Li4Au2InSn (I-42d); r²SCAN; minimum plasma energy over polarizations: 6.02 eV; integrated solar absorptance A_sol of an optically flat surface: 24 %; −Re(ε)/Im(ε) at a wavelength of 633 nm: 3.43; reflectance (633 nm): 86 %; T_vis (daylight, 10 nm thick film): 69 %; reflectance difference between polarizations at 633 nm: 2 points